Computed values

PET-MAD-S 1.6 (machine-learned potential) run on YAl2GaN4 (#65) finished: average volume per atom = 10.2 Å3/atom
PBEsol run on AgNiCu2 (#99), fixed CoNiCu2 cell finished: ρ0λ along c = 8.565 10⁻¹⁶ Ω m²
PBEsol run on TiSnSe4 (#31) finished: density of states within about 0.4 eV of the Fermi energy = 0.398 states/eV per atom
PBEsol run on ScInN2 (#123), +1.2% uniaxial strain parallel to [110] finished: ΔE vs. the undeformed cell = 1.372 meV atom⁻¹, uniaxial stress σ (positive in tension) = 3.018 GPa